argutite (GeO2), (100) slab, 13.3 Å film / DFT (r2SCAN) / electron affinity (EA) 5.92 eV
GaBAl2N4 in Pm / HSE06@PBE / calculated VBM–CBM gap 5.09 eV